First-principles data

Crystal & Symmetry & Functional & Result \\
\hline
Sr2Ir3Ge & R-3m & HISS & N(E) within ~0.2 eV of EF 0.414 states/eV per atom \\
Si4CGe3 & P3m1 & HSE06 & N(E) within ~0.2 eV of EF 0.077 states/eV per atom \\
HfPdZnSi2 & I-4m2 & LAK & N(E) within ~0.2 eV of EF 0.220 states/eV per atom \\
CaCuZn & Imma & r2SCAN & N(E) within ~0.2 eV of EF 0.556 states/eV per atom; isotropically averaged Drude plasma energy 5.960 eV; mean ρ0 × λ over crystal directions 9.951 10⁻¹⁶ Ω m² \\